cubic yttrium oxide (Ia-3), cobalt on the yttrium site, charge +2, spin 3, on the Y site with 6 O at a mean 2.28 Å, about C1 symmetry, nucleus: Co with 4 O at 1.83 to 1.85 Å, part of the defect and with the most spin | PBEsol on HSE06 geometries (remark: transition-metal guests' couplings missed their lab check; a lower, rearranged state exists; the orbital term is left out, and may be large) | isotropic hyperfine coupling constant of ⁵⁹Co: -93.1 MHz | b(⁵⁹Co) (defined by A_∥ = a + 2b): -0.18 MHz
phosphorus-substituted GaN in the wurtzite structure at an anion-site concentration of 4.17%, lowest unconstrained ferroelectric switching pathway identified for 48 f.u., Ga48P2N46 supercell, zero external stress | HSE06 on r2SCAN+rVV10 geometries (remark: not checked against measurements) | switching barrier E_b: 111.4 meV per formula unit
wurtzite beryllium oxide, arsenic on the oxygen site, 1 × 10²⁰ cm⁻³ neutral defects, each with 1 unpaired spin | PBEsol (partly with r2SCAN force constants) + T-matrix and Boltzmann transport (remark: the same calculation in r2SCAN missed its lab check; leaves out scattering by the defect's spin or reorientation; from a small supercell, whose images affect the defect strongly; rough, as an atom is too loosely held to be harmonic) | lattice thermal conductivity perpendicular to the c axis at room temperature: 98.3 W/m-K | κ_ph(300 K) along c: 117 W/m-K
c-boron nitride, silicon on the boron site complexed with oxygen on the nitrogen site, charge +1, spin 1/2, about Cs symmetry, nucleus: N with 4 B at 1.51 to 1.57 Å, 1.51 Å from the atom with the most spin, mean of 2 alike | DD-PBE0 on HSE06 geometries (remark: this charge is never the stable one) | a_iso(¹⁴N): 5.75 MHz | ¹⁴N anisotropic hyperfine constant b (A∥ = a + 2b): 1.75 MHz | ¹⁴N NQCC: 0.29 MHz | atomic spin population (Voronoi partitioning): 0.034 electrons
amorphous InGaZnO_x (In/Ga/Zn molar ratio 2/3/1), O atom (bonded to 4 In; 3.06 Å from the defect) at an O vacancy holding one H (charge +1; as H on metal; the missing O was bonded to 1 In, 2 Ga and 1 Zn; nearest metals Ga at 1.8 Å, Zn at 2.2 Å, In at 2.4 Å, Ga at 3.1 Å and Zn at 3.5 Å) | DFT (r2SCAN) (remark: such values missed their lab check; a learned potential made the glass; includes a lasting rearrangement of the glass) | C_Q(¹⁷O): 1.17 MHz | asymmetry parameter of the nuclear quadrupole interaction: 0.35
a single B adatom on Al(110) | transition-state theory on RPBE with r2SCAN+rVV10's prefactor (remark: the same calculation in r2SCAN+rVV10 missed its lab check on barriers; the prefactor is assumed, and may be tenfold off) | surface-diffusion hop rate per path, lowest-barrier direction, 25 °C: 1200 s⁻¹ | surface-diffusion hop rate per path, lowest-barrier direction, 100 °C: 120000 s⁻¹ | surface-diffusion hop rate per path, lowest-barrier direction, 250 °C: 2.4e+07 s⁻¹ | surface-diffusion hop rate per path, lowest-barrier direction, 400 °C: 4.4e+08 s⁻¹
amorphous In-Ga-Zn oxide (In:Ga:Zn = 5:1:3), O atom (bonded to 2 In and 2 Zn; 3.05 Å from the defect) at an O vacancy holding two H (charge +2; as one H on metal and a hydroxyl; the missing O was bonded to 2 In, 1 Ga and 1 Zn; nearest metals In at 2.2 Å, Zn at 2.2 Å, In at 2.3 Å, Ga at 2.3 Å and In at 3.4 Å) | LAK on r2SCAN geometries (remark: such values missed their lab check; a learned potential made the glass) | C_Q(¹⁷O): 3.20 MHz
pristine (010) facet of β-phase Ga2O3, etch step SF4(g) → F (on 2 Ga) + SF3 (on 1 O) (SF4 breaking its S-F bond), simulation box with 1.37 nm² in-plane area | r2SCAN+rVV10 (remark: not checked against measurements; no saddle was found; the barrier from the intact adsorbed state is unknown; the surface is metastable, as it has a lower form) | forward barrier from the starting geometry of the path: 0.00 eV